Calculated properties

We ran HSE06 hybrid DFT on the Fe2Se3S(001) surface (Pm, No. 6) (terminated by S over Fe, from the bulk band edges) and found that its ionisation energy is 5.47 eV.

We ran HSE06 hybrid DFT on the MgBeSn2P4(101) surface (I-4, No. 82) (terminated by a half-occupied layer of Mg over P, from the bulk band edges) and found that its ionisation energy is 5.16 eV.

We ran HSE06 hybrid DFT on a (110)-oriented surface of Sr2SnO4 (strontium orthostannate) (Cmce, No. 64) (terminated by O over O and Sr, from the bulk band edges) and found that its ionisation energy is 6.64 eV.

When the Cd2OS(30-1) surface (Cm, No. 8) (terminated by OS (out of CdO2S2) over 2 Cd, from the bulk band edges) is calculated with HSE06 hybrid DFT, the ionisation energy is 6.53 eV.

We ran r²SCAN+U on the 6H-Ba3Cr2WO9(10-12) surface (P6_3/mmc, No. 194) (terminated by Ba (out of BaO2) over a half-occupied layer of Ba, 2 O (out of BaO2), Cr, 2 O, O, Ba, Cr2W2O8, Ba, O, 2 O, Cr and BaO2, from the bulk band edges) and found that its ionisation energy is 3.51 eV.

When the tetragonal copper cadmium germanium selenide(110) surface (terminated by Se over 2 Cu, from the bulk band edges) is calculated with HSE06 hybrid DFT, the ionisation energy is 6.05 eV.

When the (011) surface of ScAsO4 (Cmcm) (ending in 4 O over As, from the bulk band edges) is calculated with HSE06 hybrid DFT, the ionisation energy is 9.24 eV.

We ran r²SCAN+U on the Ca6MoO8(001) surface (I4/mmm, No. 139) (terminated by O over Ca4O2, from the bulk band edges) and found that its ionisation energy is 3.13 eV.